Calculated properties

With r²SCAN (on a learned potential's structures, which DFT didn't relax again where its forces were small, with any size correction from that potential's own relaxations), we obtain for lithium hafnium tungsten oxide (Li2HfWO6) (R3) (remark: here with no correction for the supercell's size) an oxygen vacancy migration energy for three-dimensional diffusion of 1.19 eV. With r²SCANh, we obtain for titanium tin sulfide (Ti15SnS32) (R-3m) a volume per atom of 20.0 Å³ per atom. With r²SCAN+rVV10, we obtain for C5H4O3N2S2 (P-1) a formation energy of -0.41 eV atom⁻¹. With DFT-r2SCAN, we obtain for Mn2Fe3Ga3 intermetallic (Cm) a crystal density of 7.68 g/cm^3, an energy relative to competing phases of 75 meV/atom, a cohesive energy per atom of 3.73 eV atom⁻¹ and a density of states at the Fermi energy of 0.51 per eV per atom.